{"formula": "KSmSe2", "sg": "R-3m", "xc": "r2SCAN+rVV10", "E_form [eV per atom]": -2.0}
{"formula": "ordered YSe0.5S0.5", "sg": "R3m", "xc": "DFT-r2SCAN", "E_form [eV per atom]": -2.1}
{"formula": "Zr3Ge", "sg": "I-4", "xc": "DFT-r2SCAN", "E_form [eV per atom]": -0.6}
{"formula": "Sr3B6O11F2", "sg": "P21", "xc": "DFT-r2SCAN", "E_form [eV per atom]": -3.1}
{"formula": "ordered Sr0.25Ca0.75O", "sg": "R-3m", "xc": "r2SCAN+rVV10", "E_form [eV per atom]": -3.2}
{"formula": "Tl2SrO2", "sg": "R-3m", "xc": "r2SCAN+rVV10", "E_form [eV per atom]": -1.7}
{"formula": "V2Al5Ge5", "sg": "Cmcm", "xc": "DFT-r2SCAN", "E_form [eV per atom]": -0.1}
{"formula": "ordered MgSe0.5S0.5", "sg": "I-42d", "xc": "r2SCAN+rVV10", "E_form [eV per atom]": -1.5}
{"formula": "Sc2Ni3Si4", "sg": "Cmce", "xc": "DFT-r2SCAN", "E_form [eV per atom]": -0.8}
{"formula": "ZrCoZn", "sg": "Cmcm", "xc": "DFT-r2SCAN", "E_form [eV per atom]": -0.3}
{"formula": "Al17O21N3", "sg": "P1", "xc": "DFT-r2SCAN", "E_form [eV per atom]": -3.0}
{"formula": "CsSnIO6", "sg": "P312", "xc": "r2SCAN+rVV10", "E_form [eV per atom]": -1.2}